With r2SCAN, we obtain for a neutral Po-on-Mg antisite in MgIn2Po4 (I-4) (35-atom cell, from the pure elements) (remark: doubtful) an E_form of 3.4 eV.
With r2SCAN+rVV10, we obtain for a neutral Ba monovacancy (VBa) in Ba2LaNbO6 (P21/c, no. 14) (40-atom cell, from the pure elements) (remark: doubtful: it includes the strain energy of another functional's geometry) an E_form of 8.8 eV.
Calculations on a neutral Ge-on-Al antisite in Ca2Zn4AlGe3 (P-4m2) (40-atom cell, from the pure elements) with r2SCAN yield an E_form of 0.2 eV.
Calculations on a neutral Ga-on-Al antisite defect (GaAl) (site 5 of 5) in Ga2Al5PAs6 (Cm, no. 8) (28-atom cell, from the pure elements) with r2SCAN+D4 yield an E_form of 0.3 eV.
With PET-OMAD-S+D3(BJ) (machine-learned potential), we obtain for a neutral Sc monovacancy (VSc) (site 1 of 3) in MgSc6HfN8 (C2/m, no. 12) (48-atom cell, from the pure elements) an E_form of 9.4 eV.
With HSE06, we obtain for a neutral O vacancy in Sr2PtNiO6 (R-3) (40-atom cell, from the pure elements) (remark: doubtful: it includes the strain energy of another functional's geometry) an E_form of 0.5 eV.
Calculations on neutral interstitial Sc (Sc(i)) in Sc6GeSe2S3 (C2/m, no. 12) (36-atom cell, from the pure elements) with PBEsol yield an E_form of 4.3 eV.
Calculations on a neutral Ta monovacancy (VTa) (site 2 of 2) in Ta5Nb3C8 (P4/mmm, no. 123) (32-atom cell, from the pure elements) with PBEsol (remark: doubtful) yield an E_form of 4.7 eV.
With r2SCAN, we obtain for a neutral Ru interstitial in CaRuB (P4/nmm) (24-atom cell, from the pure elements) an E_form of 1.1 eV.
Calculations on a neutral vanadium-on-W antisite defect (site 2 of 2) in W2V2S7Se (P3m1, no. 156) (36-atom cell, from the pure elements) with PBEsol (remark: doubtful: it includes the strain energy of another functional's geometry) yield an E_form of -0.1 eV.
Calculations on a neutral Si-on-Cu antisite defect (SiCu) in ZrCuSi2 (P4/nmm, no. 129) (32-atom cell, from the pure elements) with PBEsol yield an E_form of -0.1 eV.
Calculations on a neutral La-on-Mg antisite defect (LaMg) in MgLaCuGa (F-43m, no. 216) (32-atom cell, from the pure elements) with PET-OMAD-S (machine-learned potential) yield an E_form of -0.4 eV.